Al<sub>2</sub>AgCuCo<sub>4</sub> (space group Cmmm) was studied in PET-OMat-S (machine-learned potential), where its lowest optical phonon frequency at Γ (imaginary shown as negative) equals -25.19 cm⁻¹.
InSc<sub>5</sub>N<sub>6</sub> (space group Pmmm) was studied in SevenNet-0 (machine-learned potential), where its lowest optical phonon frequency at Γ (imaginary shown as negative) equals 108.1 cm⁻¹.
Within PBEsol, Ti5MoCo4 (space group P4/mmm) (-0.75% biaxial strain in the (110) plane) is found to have a lowest optical phonon frequency at Γ (imaginary shown as negative) of 58.86 cm⁻¹.
Rb2VI3F (space group Immm) was studied in PET-OMat-S (machine-learned potential), where its lowest optical phonon frequency at Γ (imaginary shown as negative) equals 30.69 cm⁻¹.